First-principles data

Crystal, Symmetry, System, Method, Remark, Result
Cl6Cs2Mn, Fm-3m, "neutral interstitial manganese (Mn_i), supercell size: 36 atoms", HSE06, -, net μ_spin per cell 19 Bohr magnetons; largest atomic spin magnetic moment 4.236 Bohr magnetons
scrutinyite (lead dioxide), -, "Er incorporated on the Pb sublattice, substituted fraction x = 1/16", SOGGA, -, net μ_spin per cell 4.076 Bohr magnetons; largest atomic spin magnetic moment 3.039 Bohr magnetons
LaN3Zn3, P63/mmc, "neutral nitrogen-site vacancy (V_N) (3-fold site), supercell size: 42 atoms", HSE06, doubtful, net μ_spin per cell 0.500 Bohr magnetons; largest atomic spin magnetic moment 0.074 Bohr magnetons
Zn6S5Te, R3, "P substituting for S (site 3 of 3), 1 in 20", r2SCAN+D3(BJ)-ATM, doubtful, net μ_spin per cell 0.500 Bohr magnetons; largest atomic spin magnetic moment 0.102 Bohr magnetons
C2N2NiS2, C2/m, "gallium on the nickel site (Ga_Ni), sublattice concentration 1/4", rVV10, -, net μ_spin per cell 5 Bohr magnetons; largest atomic spin magnetic moment 1.202 Bohr magnetons
Ti6MoCo5, Immm, "Nb substituting for Ti (8-fold site), 1 in 12", PBEsol, "doubtful: the k-mesh, or the interpolation on it, may be too coarse", net μ_spin per cell 4.19 Bohr magnetons
ZrNCl, -, "C substituting for N in a sheet, 1 in 8", optB88-vdW, doubtful, net μ_spin per cell 0.101 Bohr magnetons; largest atomic spin magnetic moment 0.033 Bohr magnetons
MgAl2Se4, I-42m, "Sb substituting for Se, 1 in 20", r2SCAN+D4, -, net μ_spin per cell 1 Bohr magnetons; largest atomic spin magnetic moment 0.348 Bohr magnetons
corundum-type In2O3, -, "beryllium on the indium site (Be_In), sublattice concentration 1/12", MS1, -, net μ_spin per cell 1 Bohr magnetons; largest atomic spin magnetic moment 0.264 Bohr magnetons
Zn2TiO4, Fd-3m, "neutral Ti-on-Zn antisite, 28-atom cell", r2SCAN+rVV10, -, net μ_spin per cell 2 Bohr magnetons; largest atomic spin magnetic moment 0.997 Bohr magnetons
AsBeLi, P63mc, "neutral antisite beryllium on the lithium sublattice (Be_Li), supercell size: 72 atoms", r²SCAN, -, net μ_spin per cell 1 Bohr magnetons; largest atomic spin magnetic moment 0.228 Bohr magnetons
Cl5RbSn2, I4/mcm, "gallium on the tin site (Ga_Sn), dopant: Ga, 25%", SCAN, -, net μ_spin per cell 1 Bohr magnetons; largest atomic spin magnetic moment 0.406 Bohr magnetons
In2S4Zn, -, "lead on the indium site (Pb_In) (4-fold site) in a sheet, sublattice concentration 1/8", HSE06, doubtful, net μ_spin per cell 0.492 Bohr magnetons; largest atomic spin magnetic moment 0.074 Bohr magnetons
CaO3Sn, R-3, "cobalt on the tin site (Co_Sn), sublattice concentration 1/8", r2SCAN+rVV10, -, net μ_spin per cell 5 Bohr magnetons; largest atomic spin magnetic moment 3.217 Bohr magnetons
CaGe2O5, P-1, "Re substituting for Ge (site 1 of 3), 1 in 8", PBEsol, -, net μ_spin per cell 3 Bohr magnetons
tetragonal SiS2, I-42d, "Pd substituting for Si, 1 in 8", r2SCAN+SOC, -, net μ_spin per cell 1.991 Bohr magnetons; largest atomic spin magnetic moment 0.599 Bohr magnetons; maximum absolute site-resolved orbital moment m_orb 0.021 Bohr magnetons